Computed values

- hexagonal ZnSe: TASK theoretical energy gap 2.99 eV; vs measured: band gap = 2.8 eV (wurtzite, 0 K, direct)